DFT results

We ran r2SCAN+rVV10 on ordered Ge$_{0.25}$Si$_{0.75}$ (10$\bar{1}$1) [No. 164] (remark: may be polar) and found that its surface energy is 1.42 J/m2. When Ti$_{3}$BO (0 1 1) [No. 62] is calculated with r²SCAN, the surface energy is 2.51 J/m2.